Simulation summary

We ran RPBE on BaSrTiSnO6 [F-43m] (remark: doubtful: it includes the strain energy of another functional's geometry) and found that its mixing enthalpy with respect to Fm-3m Ba2TiSnO6 and Fm-3m Sr2TiSnO6 is 3.979 meV per atom.